DFT results

When InAlO3 (R-3c, no. 167) is calculated with GGA-PBE, the E_f is -2.07 eV/atom.